DFT-r2SCAN predicts that an O atom (bonded to 2 In and 1 Ga; 3.48 Å from the defect) at an O vacancy holding one H (charge +1; as H on metal; the missing O was bonded to 3 In and 1 Zn; nearest metals Zn at 1.9 Å, In at 2.0 Å, In at 2.4 Å, In at 2.4 Å and Ga at 3.5 Å) in amorphous InGaZnO4 (remark: not checked against measurements; a learned potential made the glass; without the cell's charged background, about 0.2 eV higher per unit of positive charge; with the core hole its sign may differ) has an initial-state O 1s core-level shift (CLS) from the mean O binding energy in the defect-free film of 0.07 eV and a change in the atom's initial-state O 1s binding energy on introducing the defect of 0.17 eV.